Calculated properties

1. Mg3N4SrTi [#88], C incorporated on the N sublattice, 16f lattice site located at 0.08, 0.08, 0.69: r2SCAN with HSE06 band edges E(0/+1) - E_VBM 0.73 eV, E_CBM - E(0/+1) 2.86 eV, E(-1/0) - E_VBM 1.46 eV, E_CBM - E(-1/0) 2.14 eV
2. wurtzite aluminium nitride, C incorporated on the N sublattice next to Zn incorporated on the Al sublattice: r2SCAN E(-1/0) - E_VBM 1.01 eV, E(-2/-1) - E_VBM 2.48 eV
3. manganese(II) metasilicate (0 1 0) [#15], terminated by MnO2 over Mn, from the bulk band edges: r2SCAN+U conduction band minimum below the vacuum level 2.68 eV
4. yttrium trifluoride [#176], La incorporated on the Y sublattice, at the allowed chemical potentials that minimize its formation energy: r2SCAN with HSE06 band edges energy of formation for net charge 0 with the electron chemical potential at the VBM 0.45 eV, energy of formation for net charge -1 with the electron chemical potential at the VBM 10.28 eV